Computed values

According to transition-state theory on optB88-vdW//r2SCAN+rVV10 (no better than guessing on published processes), the initial uptake of tetrakis(dimethylamido)zirconium with no inhibitor on clean Cu(111) surface versus an a-SiO2 surface with 4.1 OH groups per nm² (10 Pa precursor partial pressure) (remark: r2SCAN+rVV10 missed its lab check on sticking probabilities; first steps on ideal surfaces, not a film's selectivity; one patch of a glass that a learned potential made; the slab has a lower form; this approach missed its lab check on selectivity; uptake on Cu(111) may be too high; uptake on SiO2 may be too high) has a log10 of the uptake rate ratio of Cu(111) to SiO2 at 150 °C of 0.0, a log10 of the uptake rate ratio of Cu(111) to SiO2 at 250 °C of -0.1 and a log10 of the uptake rate ratio of Cu(111) to SiO2 at 350 °C of -0.9.